Computed values

SnSiO4 (Cmmm), (010) surface, 9.7 Å film | WC | γ_surf: 1.37 J/m²
FeNiSi4 (R-3m), (11-20)-oriented surface, 7.6 Å film | WC (remark: doubtful: it includes the strain energy of another functional's geometry) | γ_surf: 1.79 J/m²